DFT results

With PET-MAD-S 1.6 (machine-learned potential), we obtain for Ga$_5$P$_4$Sb (R3m) (under 6 GPa) an average volume per atom of 20.3 A^3/atom.

Calculations on Cs$_3$K$_2$AgSb$_2$ (R-3m) ((0001) biaxial strain, ε = -4.5%) with DFT (PBEsol) (remark: without LO-TO splitting) yield an ω$_{max}$(Γ) of 178 cm^-1.

With r2SCAN meta-GGA, we obtain for LaBiO$_2$Te (I4mm) (cell parameters taken from LaYO$_2$Te) (remark: without LO-TO splitting) an ω$_{max}$(Γ) of 421 cm^-1.

With AM05, we obtain for Ca$_2$MgPd$_2$ (Immm) ((001) biaxial strain, ε = +2.4%) a density of states N(E) averaged over approximately E$_F$ ± 0.2 eV of 0.427 states/eV per atom.